DFT results

| Crystal | System | Functional | Remark | Result |
|---|---|---|---|---|
| antipolar orthorhombic (Pbca) ZrO2 with uncompensated vacancies on 3.12% of the O sites | clamped to the polar phase's (001) plane at +2% biaxial strain, in its own lowest orientation, Zr32O62 cell | r2SCAN+rVV10 | - | ECN(Zr) 6.5; average bond length lav of Zr 2.160 angstrom; ECN(O) 3.4; average bond length lav of O 2.158 angstrom |
| perovskite SrZrO3 with 1 Ge for Zr in 8 formula units | stress-free, space group P-1 | r2SCAN+rVV10 | not checked against measurements | effective co-ordination number of zirconium 6; maximum displacement d_max of Zr from its ideal site 0.00 angstrom; mean distance between germanium and its coordinating neighbours 1.943 angstrom; shortest Ge–ligand distance 1.942 angstrom; effective co-ordination number of germanium 6; maximum displacement d_max of Ge from its ideal site 0.00 angstrom |